Task: estimate the r²SCAN+rVV10 result for La7BiBr12 (R-3m).
Answer: interband ε2 (3 eV) 4.0 and interband ε2 (5 eV) 2.3

Q: What does r2SCAN give for Ca$_{2}$TiRh$_{5}$B$_{2}$ (P4/mbm)?
A: The interband ε2 (0.5 eV) is 78, the interband ε2 (0.75 eV) is 36, the interband ε2 (1 eV) is 29, the interband ε2 (1.25 eV) is 21, the interband ε2 (1.5 eV) is 17 and the interband ε2 (2 eV) is 17.

Q: What does r2SCAN give for WMo$_{2}$Cr (P4/mmm)?
A: The interband ε2 (3 eV) is 24 and the interband ε2 (5 eV) is 19.

Task: estimate the r2SCAN result for Mg$_{4}$PtSi$_{2}$ (R$\bar{3}$m).
Answer: interband ε2 (3 eV) 17 and interband ε2 (5 eV) 5.9